Calculated properties

Q: What does r2SCAN+D3(BJ) give for triclinic PdSe<sub>2</sub>Br<sub>6</sub> [P-1] (at 2 GPa)?
A: The length of lattice vector a is 4.086 Å, the lattice constant b is 7.324 Å, the c-axis length is 8.667 Å, the mass per unit volume is 5.035 g/cm3, the nearest-neighbor distance averaged over all atoms is 2.368 Å and the min. Pd–1NN distance is 2.407 Å.

Task: estimate the r2SCAN meta-GGA result for monoclinic K<sub>2</sub>HSeI [P2<sub>1</sub>/m].
Answer: length of lattice vector a 6.978 Å, lattice constant b 5.095 Å, c-axis length 9.434 Å, mass per unit volume 2.845 g/cm3, nearest-neighbor distance averaged over all atoms 2.482 Å and angle between the a and c axes of the conventional cell 97.14 °